{"formula": "BaCoTaO5", "sg": "C2/c", "xc": "r2SCAN+U", "remark": "elastically unstable", "elastic constant C11 [GPa]": 154, "elastic constant C12 [GPa]": 67.5, "elastic constant C13 [GPa]": 89.2, "elastic constant C22 [GPa]": 260, "elastic constant C23 [GPa]": 96.6, "elastic constant C33 [GPa]": 237}
{"formula": "PdGeTe4", "sg": "P2/m", "xc": "r2SCAN+rVV10", "plasma energy ħω_p [eV]": 5.56, "√⟨v_F²⟩ [×10⁵ m/s]": 8.74, "ρ_0λ product [×10⁻¹⁶ Ω m²]": 14.5, "lowest Drude plasma frequency [eV]": 5.29, "maximum plasma energy ħω_p [eV]": 6.03, "ρλ along the most favorable axis [×10⁻¹⁶ Ω m²]": 12.5}
{"formula": "Na2MnSe2S", "sg": "C2/m", "xc": "DFT-r2SCAN", "Mn 3d PDOS per atom integrated over occupied states": 5.3, "normalized first moment of the occupied Mn 3d projected density of states about the VBM [eV]": -3.16, "Se 4p PDOS per atom integrated over occupied states": 4.8, "normalized first moment of the occupied Se 4p projected density of states about the VBM [eV]": -2.18, "S 3p PDOS per atom integrated over occupied states": 4.9, "normalized first moment of the occupied S 3p projected density of states about the VBM [eV]": -2.54}
{"formula": "Hf3SnO8", "sg": "P2", "xc": "DFT-r2SCAN", "Hf 5d PDOS per atom integrated over occupied states": 1.6, "normalized first moment of the occupied Hf 5d projected density of states about the VBM [eV]": -2.97, "Sn 5s PDOS per atom integrated over occupied states": 0.6, "normalized first moment of the occupied Sn 5s projected density of states about the VBM [eV]": -6.09, "Sn 5p PDOS per atom integrated over occupied states": 0.9, "normalized first moment of the occupied Sn 5p projected density of states about the VBM [eV]": -3.70}
{"formula": "BaSrY4Cu2O10", "sg": "Pmc21", "xc": "DFT-r2SCAN", "m_h* (∥ c) [m₀]": 12, "m_h* (∥ a) [m₀]": 22, "b-axis hole mass m_h,b [m₀]": 48}
{"formula": "NaAmO2", "sg": "I41/amd", "xc": "DFT-r2SCAN", "Am 6d PDOS per atom integrated over occupied states": 1.3, "centroid of the occupied Am 6d PDOS (E_F = 0) [eV]": -4.59, "Am 5f PDOS per atom integrated over occupied states": 6.3, "centroid of the occupied Am 5f PDOS (E_F = 0) [eV]": -0.84, "O 2p PDOS per atom integrated over occupied states": 4.9, "centroid of the occupied O 2p PDOS (E_F = 0) [eV]": -4.14}
{"formula": "Mg2Cu2Ge", "sg": "C2/c", "xc": "DFT-r2SCAN", "width of the energy range where the principal components of Re ε differ in sign [eV]": 0.00, "mean imaginary part of the interband dielectric function from 800 to 2500 nm": 39}
{"formula": "Y2Pd4GaAl3", "sg": "P-4m2", "xc": "DFT-r2SCAN", "unscreened Drude plasma frequency ħω_p [eV]": 5.22, "smallest principal value of unscreened ħω_p [eV]": 4.05, "lowest plasmon frequency [eV]": 13.80, "localized surface plasmon resonance quality factor −ε_1/ε_2 at 633 nm": 1.2, "α_s (opaque sample) [%]": 31, "visible transmittance T_vis at a film thickness of 10 nm [%]": 46}
{"formula": "VWCoIr", "sg": "Pmmm", "xc": "DFT-r2SCAN", "R(450 nm) [%]": 62, "R(550 nm) [%]": 63, "R(633 nm) [%]": 63, "R(650 nm) [%]": 63}
{"formula": "Cs3AgCd2Br8", "sg": "P-3m1", "xc": "DFT-HSE06", "calculated direct gap E_g^dir [eV]": 3.29, "calculated electronic band gap E_g with SOC included [eV]": 3.17}
{"formula": "RbK2AlSb2", "sg": "Ibam", "xc": "r2SCAN+rVV10", "energy separation between the two highest valence bands [eV]": 0.14}
{"formula": "Ti6MoZn5", "sg": "Cmmm", "xc": "DFT-r2SCAN", "partial DOS of Ti 3d states at E_F per eV and Ti atom": 1.31, "partial DOS of Mo 4d states at E_F per eV and Mo atom": 0.23, "partial DOS of Zn 3d states at E_F per eV and Zn atom": 0.020}
{"formula": "NaAlSe2", "sg": "C2/c", "xc": "DFT-r2SCAN", "average Na Bader charge [e]": 0.88, "average Al Bader charge [e]": 2.24, "average Se Bader charge [e]": -1.56}
{"formula": "TlNp(SO4)2", "sg": "C2/m", "xc": "DFT-r2SCAN", "distance to the convex hull [meV/atom]": 0.0, "cohesive energy [eV/atom]": 4.86, "mass per unit volume [g cm⁻³]": 5.46, "E_form (SOC) [eV/atom]": -1.898}
{"formula": "TlLuSe2", "sg": "R-3m", "xc": "r2SCAN+rVV10", "hole effective mass in the ab plane [m₀]": 0.48, "m_h* (∥ c) [m₀]": 0.15}
{"formula": "YCu2Au4", "sg": "I4/mmm", "xc": "DFT-r2SCAN", "Re(ε) at 633 nm": -9.6, "Im(ε) at 633 nm": 14}